{"formula": "bare amorphous Al2O3", "case": "surface Al atom (bonded to 5 O, and to O of the adsorbate; 0.9 Å below the adsorbate-free surface's top heavy atom) beside intact adsorbed acetylacetone (enol), coverage 0.90 per nm²", "xc": "r2SCAN ΔSCF on r2SCAN+rVV10 geometries", "remark": "one small patch, and a learned potential made the glass; its calibration, in a metal, may not carry over; at best metastable, as a reacted form is lower", "core-level Al 2p3/2 binding energy (from the vacuum level of the adsorbate-free surface, calibrated to one measured line) [eV]": 80.24}
{"formula": "adsorbate-free Al (111) facet", "case": "surface Al atom (bonded to 9 Al, and to Al of the adsorbate; level with the adsorbate-free surface's top heavy atom; one of 2 alike) beside the adsorbed product of the step AlHMe2 → AlMe2* + H*, coverage = 0.91/nm2", "xc": "RPBE ΔSCF on r2SCAN+rVV10 geometries", "remark": "its lab check passed, but had no case like this; the product may have lower forms", "core-level Al 2p3/2 binding energy (from the Fermi level, calibrated to one measured line) [eV]": 72.51, "core-level Al 2p3/2 binding-energy shift (relative to the substrate's own line) [eV]": -0.13}
{"formula": "bare (10-10) face of AlN", "case": "surface Al atom (bonded to 3 N, and to C of the adsorbate; level with the adsorbate-free surface's top heavy atom) beside intact adsorbed GaEt3, coverage = 1.08/nm2", "xc": "r2SCAN ΔSCF on r2SCAN+rVV10 geometries", "remark": "its lab check passed, but had no case like this; its calibration, in a metal, may not carry over; at best metastable, as a reacted form is lower", "core-level Al 2p3/2 binding energy (from the vacuum level of the adsorbate-free surface, calibrated to one measured line) [eV]": 78.12}